Computed values

At the HSE03 level, a two-dimensional crystal of monoclinic ordered ZrSe1.5Te0.5 (space group #8) (N = 2 layers) shows a calculated direct band gap of 0.378 eV.

At the HSE06 level, Al_Sb⁰ (site 4 of 4) in orthorhombic In6AlSb7 (space group #44) (pure-element reservoirs, 28-atom supercell) (remark: doubtful: it includes the strain energy of another functional's geometry) shows an E_f of 2.54 eV.

According to BEEF-vdW, Fe_Ir in monoclinic SrCa2LaIr (space group #10) (1 out of 6) (remark: doubtful: it includes the strain energy of another functional's geometry) has a substitution energy of 2.46 eV.

According to HSE06, the orthorhombic Rb2PdO2 (010) surface (space group #71) (9.2 Å thin film) has a calculated direct band gap of 1.569 eV.

At the r2SCAN level, the trigonal Sc2Au3In (10-10) surface (space group #164) (12.3 Å thin film) shows an electronic DOS in a window of about ±0.2 eV centered on the Fermi energy of 0.515 states/eV per atom.

At the PBEsol level, trigonal Cr2InCl6 (space group #162) (remark: without LO-TO splitting) shows a highest optical phonon frequency at Γ of 290 cm-1.

According to WC, the rhombohedral Y4Zn3Sn (10-10) surface (space group #166) (7.3 Å thin film) has a calculated band gap E_g of 0.00 eV.

According to HSE06, the tetragonal Sc2TiZn3 (110) surface (space group #123) (6.9 Å thin film) has an E_vac − E_F of 3.97 eV.